formula	symmetry	system	theory	remark	result
Pb3SnSSe3	Pmm2	neutral Pb vacancy (site 1 of 3), 32-atom cell, from the pure elements	HSE06 hybrid DFT	doubtful	defect formation enthalpy ΔH<sub>f</sub> 1.85 eV
MnFe2PdNi2	-	(110) film, about 7 Å thick (on the ordered crystal's own axes), with Co for the outermost Mn	HSEsol	-	net magnetization 1.86 μB per atom
Mn<sub>2</sub>CrCo<sub>6</sub>Ge<sub>3</sub>	C2/m, monoclinic	-	PET-OMat-S (machine-learned potential)	-	Voigt–Reuss–Hill shear modulus 86.30 GPa; modulus of elasticity (Hill average) 223.1 GPa; highest Γ-point phonon frequency of the simulation cell 292.1 cm^-1; energy of mixing ΔE<sub>mix</sub> (reference states: MnCo<sub>2</sub>Ge and CrCo<sub>2</sub>Ge, both in space group P4/mmm) -0.057 meV atom⁻¹; VRH Poisson's ratio 0.292; longitudinal wave velocity of the polycrystalline aggregate 5.875 km/s
α-PbO2-type magnesium fluoride	-	bismuth-on-magnesium substitution (Bi<sub>Mg</sub>), site fraction 1/8	mBJ	-	net μ<sub>spin</sub> per cell 1 μB; largest atomic spin magnetic moment 0.523 μB